Calculated properties

crystal; space group; theory; result
Cu3GaTe4; No. 160; r²SCAN+rVV10; "3d orbital population per Cu atom (occupied states) 9.7; occupied Cu 3d band centre relative to E_F -2.65 eV; 4s orbital population per Ga atom (occupied states) 1.2; occupied Ga 4s band centre relative to E_F -7.35 eV; 4p orbital population per Ga atom (occupied states) 1.9; 5s orbital population per Te atom (occupied states) 1.8"
TlBa2SbO6; No. 225; GW (G₀W₀@HSE06); calculated electronic band gap 1.74 eV
La12Co6Si; No. 204; r2SCAN; paramagnetic Curie–Weiss temperature 188 K
Ag2Mg2SeO6; No. 12; r²SCAN shifted to the HSE06 gap; "calculated blueshift of the absorption onset from the bandgap 1.46 eV; direct absorption edge (α = 10 μm⁻¹) 4.42 eV; direct optical absorption coefficient α at λ = 589 nm 0.00 per μm; ideal solar cell efficiency for a 0.5 μm thick absorber with direct absorption only 3.9 %"